First-principles data

crystal & space group & system & functional & remark & result \\
\hline
B2 NiTi & Pm-3m & at 4 GPa & r2SCAN meta-GGA & doubtful: two programs disagree under PBEsol & n(589 nm) 2.897 \\
Rb2CuCl3 & I4/mmm & - & MACE-MPA-0 (machine-learned potential) & - & heat of formation -1.37 eV per atom \\
Co$_2$Pd$_3$Ni$_3$ & #47 & - & DFT (PBEsol) & - & atomic volume 12.1 Å3/atom \\
Sc$_4$TiAsTe$_2$ & #10 & - & HSE06 hybrid DFT & not the ground state & D(E) averaged from about 0.2 eV below to about 0.2 eV above E$_F$ 0.346 states/eV per atom; DOS spin polarization near E$_F$ -12.74 %; modulus of rigidity (Hill average) 27.06 GPa; polycrystalline Young's modulus (Hill) 70.47 GPa; maximum atom-resolved spin moment 1.877 μB; ν$_H$ 0.302 \\
Ru$_5$Pt$_2$Si$_2$Ge$_2$ & #156 & 10 GPa & DFT (PBEsol) & - & D(E) averaged from about 0.4 eV below to about 0.4 eV above E$_F$ 0.648 states/eV per atom \\
GeC & #115 & - & PET-OMat-S (machine-learned potential) & doubtful: it relaxed to a cell whose proportions differ from the given one's by over 8% & heat of formation 0.96 eV per atom \\
La$_2$NiSb & #62 & under uniaxial strain of +2% in the [001] direction, other dimensions fixed & HSEsol & - & D(E) averaged from about 0.4 eV below to about 0.4 eV above E$_F$ 0.609 states/eV per atom; energy difference ΔE with respect to the unstrained lattice 2.585 meV/atom; σ (uniaxial, tension positive) 1.488 GPa \\
CaMgAg4Si2S8 & Amm2 & - & PET-OMat-S (machine-learned potential) & - & lowest ω$_{opt}$(Γ) (< 0 if imaginary) 31.10 cm-1 \\
ordered In$_{0.5}$Al$_{0.5}$P$_{0.5}$Sb$_{0.5}$ & #47 & lattice fixed to that of InGaPSb & HSE06 hybrid DFT & - & theoretical band gap E$_g$ 0.00 eV \\
In$_4$Sb$_2$Se$_9$ & #8 & - & r2SCAN+D3(BJ) & - & atomic volume 26.1 Å3/atom \\
FeCoAl4O8 & F-43m & - & PBEsol+SOC & not the ground state & magnetization M 0.50 μB/atom \\
NiSiS & #29 & lattice fixed to that of PtSiS & HSE06 hybrid DFT & doubtful & CBM effective mass 0.23 m0 \\
RbMgBiCl$_6$ & #149 & - & PBEsol+D3(BJ) & doubtful: it relaxed to a cell whose proportions differ from the given one's by over 8% & atomic volume 29.9 Å3/atom \\
H$_2$Ca$_2$O$_3$ & #164 & ε_[11$\bar{2}$0] = -0.8%, uniaxial & HSE06+BSE & - & median ħω of optical transitions 9.001 eV \\
ScLiO2 & P63/mmc & - & DFT-LDA & - & atomic volume 12.0 Å3/atom \\
TiCo7 & P-6m2 & - & MACE-MPA-0 (machine-learned potential) & - & elastic stiffness coefficient c$_{44}$ 53.27 GPa; ν$_H$ 0.334; polycrystalline longitudinal sound velocity 5.637 km s⁻¹; isotropic aggregate V$_S$ 2.817 km s⁻¹; Debye temperature from elastic constants 419.3 K \\